DFT results

Q: What does r2SCAN+rVV10 give for one Kr atom in a-SiN:H ([H] = 20 at.%, cell composition Si44N62H26) (transition state at the bottleneck of one cell, ring of 7 Si and 7 N atoms, centered 1.42 Å from the nearest atom of the unperturbed glass, shortest contact Kr–H 2.19 Å) (remark: the glass is a bond-switching model; bonds of the glass change)?
A: The Kr Bader charge is -0.01 e, the largest shift in position of a host atom is 2.29 Å, the ΔE_strain of the amorphous host is 2.35 eV and the residual deformation energy of the host after guest removal is 0.22 eV.

Task: estimate the r2SCAN+rVV10 result for one Kr atom in glassy Si2N2O (site of lowest insertion energy in one supercell, nearest atom of the unperturbed glass 3.21 Å from its center, tightest contact Kr–O 3.26 Å, thermal motion neglected) (remark: a learned potential made the glass).
Answer: Kr Bader charge 0.00 e, largest shift in position of a host atom 0.05 Å and ΔE_strain of the amorphous host 0.01 eV